tetragonal scheelite VBiO₄, Bi vacancy
functional: r2SCAN with HSE06 band edges
remark: further charges may be stable
ε(1+/3−) − Ev: 0.52 eV
Ec − ε(1+/3−): 2.77 eV

Ta3SBr7 (Cm), O on Br's site, site 4b at 0.18 0.25 0.27
functional: r2SCAN+rVV10 with HSE06 band edges
ε(1+/0) − Ev: 0.35 eV
Ec − ε(1+/0): 1.23 eV
ε(0/1−) − Ev: 1.25 eV
Ec − ε(0/1−): 0.33 eV

anatase TiO₂ (I4₁/amd), Mg–Mg complex (Mg_{Ti}–Mg_{Ti})
functional: r2SCAN
remark: the host may rearrange around Mg_Ti–Mg_Ti(-1)
ε(1−/4−) − Ev: 0.78 eV

sodium lanthanum gallium sulfide NaLaGa₄S₈ (Fddd), S vacancy, site 32h at 0.0 0.0 0.58
functional: DD-RSH-CAM
remark: further charges may be stable
ε(2+/0) − Ev: 2.21 eV
Ec − ε(2+/0): 1.62 eV
ε(0/1−) − Ev: 3.49 eV
Ec − ε(0/1−): 0.34 eV
ε(1−/2−) − Ev: 3.51 eV
Ec − ε(1−/2−): 0.33 eV

Ga₂CuAsSe₂ (I4̄m2), Mg on the Ga site
functional: r2SCAN with HSE06 band edges
ε(0/1−) − Ev: 0.05 eV
Ec − ε(0/1−): 0.83 eV

Mg4CdS5 (I-4m2), Mg on Cd's site
functional: HSE06
ε(2+/0) − Ev: 0.00 eV
Ec − ε(2+/0): 3.74 eV

Lu₂Si₂O₇ (C2/m), N on the O site, site 2c at 0 0 0.5
functional: r2SCAN with HSE06 band edges
ε(1+/0) − Ev: 1.42 eV
Ec − ε(1+/0): 5.12 eV
ε(0/1−) − Ev: 2.87 eV
Ec − ε(0/1−): 3.67 eV

In₃AsSe₆ (P1̄), N on the Se site, site 2i at 0.29 0.34 0.86
functional: r2SCAN+rVV10 with HSE06 band edges
remark: further charges may be stable
ε(0/1−) − Ev: 0.28 eV
Ec − ε(0/1−): 1.13 eV